{"formula": "single Cu atom adsorbed on a free-standing 1H-MoS2 monolayer containing one substitutional Nb at one Mo site", "xc": "HSE06+rVV10 on r2SCAN+rVV10 geometries", "remark": "not checked against measurements", "barrier to pass through the sheet from where it lands [eV]": 5.03}
{"formula": "one Sb atom on a free-standing octahedral (1T) SnS2 monolayer missing one S atom from its upper face", "xc": "r2SCAN+rVV10", "remark": "not checked against measurements", "barrier to pass through the sheet from where it lands (from above) [eV]": 2.37, "barrier to pass through the sheet from where it lands (from below) [eV]": 1.63}
{"formula": "one Ni atom on free-standing monolayer 1H-MoS2 with one S vacancy in the upper face, at 6% biaxial tension", "xc": "HSE06+rVV10 on r2SCAN+rVV10 geometries", "remark": "not checked against measurements; assumes that the spin changes freely; this method shows no barrier at that structure", "barrier to pass through the sheet from where it lands (from below) [eV]": -0.09}
{"formula": "one Sb atom on free-standing pristine monolayer 1T-TiS2", "xc": "RPBE on r2SCAN+rVV10 geometries", "remark": "not checked against measurements; assumes that the spin changes freely", "barrier to pass through the sheet from where it lands [eV]": 2.93}
{"formula": "one Rh atom on a free-standing octahedral (1T) HfSe2 monolayer missing one Se atom from its upper face", "xc": "HSE06+rVV10 on r2SCAN+rVV10 geometries", "remark": "not checked against measurements; may not be converged; leaving the opening costs more", "barrier to pass through the sheet from where it lands (from above) [eV]": 0.60, "barrier to pass through the sheet from where it lands (from below) [eV]": 0.85}
{"formula": "one Sn atom on free-standing graphene with a four-atom hole (one C and its three neighbours) whose 6 rim atoms each carry one H", "xc": "r2SCAN+rVV10", "remark": "not checked against measurements", "barrier to pass through the sheet from where it lands [eV]": 1.52}
{"formula": "one Sr atom on free-standing pristine monolayer 1T-ZrS2", "xc": "r2SCAN+rVV10", "remark": "not checked against measurements; may not be converged; assumes that the spin changes freely", "barrier to pass through the sheet from where it lands [eV]": 5.57}
{"formula": "one Au atom on free-standing pristine monolayer GaSe", "xc": "HSE06+rVV10 on r2SCAN+rVV10 geometries", "remark": "not checked against measurements; may not be converged; a trap on the path costs more to leave", "barrier to pass through the sheet from where it lands [eV]": 0.90}
{"formula": "one Na atom on free-standing monolayer 1H-MoS2 with a 21.8° tilt boundary of pentagons and heptagons, with S-S bonds", "xc": "HSE06+rVV10 on r2SCAN+rVV10 geometries", "remark": "not checked against measurements", "barrier to pass through the sheet from where it lands [eV]": 3.41}
{"formula": "one Rh atom on free-standing pristine monolayer 1T-SnS2", "xc": "HSE06+rVV10 on r2SCAN+rVV10 geometries", "remark": "not checked against measurements", "barrier to pass through the sheet from where it lands [eV]": 2.01}
{"formula": "one Bi adatom on free-standing monolayer 1H-MoS2 with a 21.8° pentagon-heptagon tilt boundary containing Mo-Mo bonds", "xc": "rev-vdW-DF2 on r2SCAN+rVV10 geometries", "remark": "not checked against measurements", "barrier to pass through the sheet from where it lands [eV]": 3.73}